Calculated properties

compound & case & theory & remark & result \\
\hline
amorphous Al2O3 with 7.2×10¹⁴ OH/cm² & dicarbonyl(methylcyclopentadienyl)(nitrosyl)molybdenum adsorbed on a full inhibitor layer of bis(dimethylamino)dimethylsilane (bound by SiMe2(NMe2)2 + H* → SiC4H12N* + C2H7N; 1.8 per nm²), less one molecule per cell,, 1.11 nm² periodic slab model & transition-state theory on r2SCAN+rVV10 & not checked against measurements; one patch of a glass that a learned potential made; the slab has a lower form; with estimated vibrations & Arrhenius activation energy of molecular desorption (250 °C) 1.03 eV; log10 of the prefactor of molecular desorption in s⁻¹ (250 °C) 19.2; log10 of the rate constant of molecular desorption in s⁻¹ (150 °C) 7.0; log10 of the rate constant of molecular desorption in s⁻¹ (250 °C) 9.3; log10 of the rate constant of molecular desorption in s⁻¹ (350 °C) 10.9 \\
pristine (100) surface of TiC & (dimethylamino)trimethylsilane adsorbed, 1.21 nm² periodic slab model & transition-state theory on rev-vdW-DF2//r2SCAN+rVV10 & not checked against measurements & Arrhenius activation energy of molecular desorption (250 °C) 0.85 eV; log10 of the rate constant of molecular desorption in s⁻¹ (150 °C) 9.0; log10 of the rate constant of molecular desorption in s⁻¹ (250 °C) 11.0; log10 of the rate constant of molecular desorption in s⁻¹ (350 °C) 12.2; log10 of the rate constant of molecular desorption in s⁻¹ (450 °C) 13.2 \\
amorphous SiO2 with 4.1×10¹⁴ OH/cm² & tetrakis(tert-butoxo)hafnium adsorbed on a full inhibitor layer of acetic acid (bound by AcOH + OH* → C2H3O2* + H2O; 3.4 per nm²), less one molecule per cell,, 1.45 nm² periodic slab model & transition-state theory on ωB97M-V//r2SCAN+rVV10 & not checked against measurements; one patch of a glass that a learned potential made; the slab has a lower form; with estimated vibrations & Arrhenius activation energy of molecular desorption (250 °C) 1.19 eV; log10 of the rate constant of molecular desorption in s⁻¹ (150 °C) 9.0; log10 of the rate constant of molecular desorption in s⁻¹ (250 °C) 11.8 \\
amorphous Ta2O5 with 4.7×10¹⁴ OH/cm² & tris(acetylacetonato)ruthenium adsorbed, 1.27 nm² periodic slab model & transition-state theory on rev-vdW-DF2//r2SCAN+rVV10 & not checked against measurements; crowded by its periodic images; one patch of a glass that a learned potential made; the slab has a lower form & Arrhenius activation energy of molecular desorption (250 °C) 1.58 eV; log10 of the rate constant of molecular desorption in s⁻¹ (150 °C) 2.9; log10 of the rate constant of molecular desorption in s⁻¹ (250 °C) 6.5; log10 of the rate constant of molecular desorption in s⁻¹ (350 °C) 8.9; log10 of the rate constant of molecular desorption in s⁻¹ (450 °C) 10.6 \\